Simulation summary

Formula, Space group, Case, Theory, Remark, Formation energy E_f [eV]
ScInAl2N4, P2/m, "neutral In-on-Al antisite (site 1 of 2), 32-atom cell, from the pure elements", PET-OMAD-S (machine-learned potential), -, 3.80
SnGe3, P63mc, "neutral Ge vacancy (next to 3 Ge and 1 Sn), 32-atom cell, Ge-rich", rSCAN, doubtful: it includes the strain energy of another functional's geometry, 2.17
trigonal K2NaCl3, P-3m1, "point defect Va_Cl^0 (next to 3 K and 3 Na), 24-atom supercell under -1.2% (0001) biaxial strain ({111} of the parent cubic lattice), pure-element chemical potentials", DFT-PBE, -, 4.43
orthorhombic TiSi3C4, Pmm2, "point defect Va_Si^0 (site 2 of 2), 32-atom cell, μ_i = μ_i(pure element)", DFT-PBE, doubtful: it includes the strain energy of another functional's geometry, 7.11